Ti12In2SnSi [P-6m2] by DFT-PBEsol => minimum optical phonon frequency ω<sub>min</sub> at the Γ point (imaginary modes negative) 89.61 cm-1